Calculations on the (110) surface of CuGeP2 (I-42d) (5.6 Å film) with HSE06 yield a work function of 5.38 eV.

With r2SCAN, we obtain for cubic Mg4TeS3O16 (P-43m, cubic) a calculated band gap of 4.29 eV.